Simulation summary

crystal	space group	method	calculated electronic band gap [eV]
KScHf2O6	Amm2	DFT (PBEsol)	3.33
rhombohedral CoNiSn4	No. 166	DFT (PBE)	0.00